DFT results

PBEsol predicts that ScGa3C3 in P-6m2 has an average volume per atom of 14 Å^3/atom.

PET-OMat-S (machine-learned potential) gives In2GaAlSb2As2 in Pmm2 an average volume per atom of 30 Å^3/atom.

WC gives CsCl-type RuSi in Pm-3m (remark: doubtful) a density of electronic states g(E) within roughly 0.4 eV on either side of the Fermi level of 0.158 states/eV per atom.

PBEsol predicts that In_Ge in WGeSi in I4mm (1 in 9) has a lattice parameter along the a axis of 3.266 Å, a c lattice constant of 8.089 Å, a mean distance between the dopant and its 10 nearest neighbours of 2.732 Å and a ΔV/V (per-atom volumes) of 1.714 %.

PBEsol predicts that a two-dimensional crystal of In4Te3S (remark: doubtful) has an electron affinity χ of 3.8 eV.

non-SCC DFTB+LJ (tight binding) gives a sheet of r-BN in R3m (2 layers) a CBM effective mass of 0.54 mₑ.

PET-MAD-S 1.6 (machine-learned potential) gives the (100) surface plane of AgCuAl in Imm2 (9.1 Å film) (remark: doubtful) a surface energy γ of 1.5 J m-2.

RPBE gives Sn substituting for Nb in TiNbCo4 in F-43m (1 in 4) a density of electronic states g(E) within roughly 0.4 eV on either side of the Fermi level of 1.419 states/eV per atom, a spin polarisation near the Fermi level of -16.70 % and a largest local magnetic moment (spin contribution) of 0.449 Bohr magnetons.